Simulation summary

When tetragonal barium zirconium niobium oxide (Ba<sub>2</sub>ZrNbO<sub>6</sub>) (space group P4/mmm, #123) is calculated with DFT (PBEsol), the cell parameter a is 4.125 Å and the unit cell dimension c is 8.266 Å.
We ran DFT (PBE) on P substituting for S in shandite-type Ni3Sn2S2 (space group R-3m) (12.5% P) and found that its cell parameter a is 5.517 Å, its unit cell dimension c is 13.29 Å, its mean dopant-site bond length (CN = 3) is 2.193 Å and its ΔV<sub>atom</sub>/V<sub>atom</sub> is -0.800 %.
We ran DFT (PBE) on Zr substituting for Ti (6-fold site) in BaSrTi2O6 (space group P4mm) (1 in 6) and found that its cell parameter a is 4.008 Å, its unit cell dimension c is 8.176 Å, its mean dopant-site bond length (CN = 6) is 2.087 Å and its ΔV<sub>atom</sub>/V<sub>atom</sub> is 2.142 %.
We ran r2SCAN+D3(BJ) on N_S (next to 1 Mo and 2 Ta) in TaMo2ReS8 (space group Pmm2) (1 in 16) and found that its cell parameter a is 3.219 Å, its lattice constant b is 11.99 Å, its unit cell dimension c is 5.532 Å, its mean dopant-site bond length (CN = 3) is 2.000 Å and its ΔV<sub>atom</sub>/V<sub>atom</sub> is -0.846 %.
When Bi substituting for Ge (4-fold site) in Ge3Si3N8 (space group Imm2) (1 in 6) is calculated with DFT (r2SCAN), the cell parameter a is 5.706 Å, the lattice constant b is 5.777 Å, the unit cell dimension c is 8.150 Å, the mean dopant-site bond length (CN = 4) is 2.107 Å and the ΔV<sub>atom</sub>/V<sub>atom</sub> is 5.742 %.
We ran DFT (PBEsol) on an oxygen substitutional on nitrogen (O<sub>N</sub>) in hexagonal molybdenum nitride (MoN) (space group P6<sub>3</sub>/mmc, #194) (substituted fraction x = 1/16) and found that its cell parameter a is 2.833 Å, its unit cell dimension c is 11.35 Å, its mean dopant-site bond length (CN = 6) is 2.213 Å and its ΔV<sub>atom</sub>/V<sub>atom</sub> is 0.344 %.
When cubic palladium arsenide (PdAs<sub>2</sub>) (space group Pa-3, #205) is calculated with DFT (r2SCAN), the cell parameter a is 6.028 Å. Experiment gives PdAs2 (Pa-3) a = 5.98 Å (pyrite).
We ran DFT (PBEsol) on a chromium substitutional on vanadium (Cr<sub>V</sub>) in V<sub>2</sub>CP MAX phase (6.25% Cr doping) and found that its cell parameter a is 3.026 Å, its unit cell dimension c is 10.83 Å, its mean dopant-site bond length (CN = 3) is 2.007 Å and its ΔV<sub>atom</sub>/V<sub>atom</sub> is -0.377 %.